First-principles data

DD-PBE0 on HSE06 geometries predicts that a complex of Ti on the Mg site and N on the O site in cubic MgO (Fm-3m) (charge +2, spin 1/2, about C2v symmetry, nucleus: Mg with 5 O at 2.06 to 2.10 Å and 1 N at 2.25 Å, 2.25 Å from the atom with the most spin) (remark: the isotropic part lacks core polarization) has a ²⁵Mg isotropic hyperfine coupling constant of 1.85 MHz and an anisotropic ²⁵Mg hyperfine coupling constant b (A∥ = a + 2b) of -0.18 MHz.
r2SCAN gives an O atom (neighbours In at 2.05 Å (which has 4 O), In at 2.11 Å (5 O), In at 2.23 Å (5 O); 2.37 Å from the defect) at an O vacancy holding one H (charge -1; as H on metal; the missing O was bonded to 4 In; nearest metals In at 1.7 Å, In at 1.9 Å, In at 2.6 Å, In at 2.6 Å and In at 4.0 Å) in amorphous In-Ga-Zn oxide (In:Ga:Zn = 10:1:1) (remark: such values missed their lab check; a learned potential made the glass; it may ionize in a larger cell; metals trap two of the electrons, and in HSE06 such forms are almost never as stable as charge +1) a ¹⁷O NMR quadrupolar coupling parameter C_Q of 5.90 MHz and a quadrupolar asymmetry parameter ηQ of 0.65.
binary-encounter-Bethe (BEB) theory on G0W0 levels//ωB97X-D3(BJ) gives gaseous Si(NMe2)(OMe) (name: (dimethylamido)(methoxo)silicon) (remark: not checked against measurements) a total EI cross section (10 eV) of 0.379 Å², a total EI cross section (12 eV) of 1.14 Å², a total EI cross section (15 eV) of 2.76 Å², a total EI cross section (20 eV) of 6.36 Å², a total EI cross section (30 eV) of 11.6 Å² and a total EI cross section (50 eV) of 15.9 Å².
r²SCAN ΔSCF on r²SCAN+rVV10 geometries predicts that a surface O atom (bonded to H and Si, and to Al of the adsorbate; 0.5 Å below the adsorbate-free surface's top heavy atom) beside the adsorbed product of the step O-H* + O-AlBr2* → (O)2AlBr* + HBr (earlier: AlBr3 monomer binds at O-H and loses Br as HBr) on non-crystalline SiO2 carrying 4.1 OH per nm² of surface (coverage 0.69 per nm²) (remark: its lab check passed, but had no case like this; one small patch, and a learned potential made the glass; the surface is metastable, as it has a lower form; the product may have lower forms) has an O 1s core ionization energy (relative to the vacuum level of the surface with no adsorbate, calibrated using one experimental peak) of 540.32 eV, a ΔEB(O 1s) relative to the substrate line of 2.11 eV, an initial-state term of ΔEB(O 1s) relative to the substrate line of 1.82 eV and a final-state (screening) contribution to the O 1s binding energy shift from the substrate line of 0.29 eV.